BaNiPb$_3$ (space group I4mm, tetragonal) was studied in TPSS, where its density of states within about 0.2 eV of the Fermi level equals 0.394 states/eV per atom. Within AM05, Cu$_3$HgPd (space group C2/c, monoclinic) is found to have a density of states within about 0.2 eV of the Fermi level of 0.305 states/eV per atom. Within optPBE-vdW, Si5CSn4 (space group R3m) (+1% biaxial strain in the (11-20) plane, other dimensions held) is found to have a density of states within about 0.2 eV of the Fermi level of 0.080 states/eV per atom. Within r2SCAN, Ba$_2$Mg$_4$PbSn$_3$ (space group P$\bar{4}$m2, tetragonal) is found to have a density of states within about 0.2 eV of the Fermi level of 0.185 states/eV per atom.